Simulation summary

| crystal | symmetry | case | method | remark | result |
|---|---|---|---|---|---|
| Sn<sub>3</sub>Te | No. 123 | - | r2SCAN | - | theoretical electronic band gap 0.0 eV |
| YNa<sub>2</sub>SbTe<sub>4</sub> | No. 10 | on the lattice of Na2LaSbTe4 | r2SCAN | - | average distance from each atom to its closest neighbor 3.172 Å; mean distance d<sub>avg</sub> of the 6 nearest atoms from the Y site 3.131 Å |
| Mn<sub>2</sub>MgO<sub>3</sub> | No. 12 | - | PBEsol+SOC | - | magnetic moment 0.0 μB per atom |
| InWO<sub>4</sub> | No. 65 | +3% biaxial strain in the (001) plane | HSE06 | - | lowest q = 0 optical phonon frequency ν<sub>opt</sub> (minus sign if imaginary) 107.0 1/cm |
| CuTa | No. 187 | - | EAM (force field) | without LO-TO splitting | top zone-centre optical mode 238 1/cm |
| Zr<sub>2</sub>MoHf<sub>3</sub>C<sub>2</sub>N<sub>4</sub> | No. 38 | - | HSE06 | - | ΔE<sub>f</sub> -1.3 eV per atom |
| IrAgRb<sub>2</sub>Cl<sub>6</sub> | No. 164 | - | HSE06 | - | theoretical electronic band gap 3.5 eV |
| ordered Ba<sub>0.5</sub>Sr<sub>0.5</sub>Te | No. 160 | - | rev-vdW-DF2 | - | directionally averaged hole effective mass (harmonic mean) 0.366 mₑ |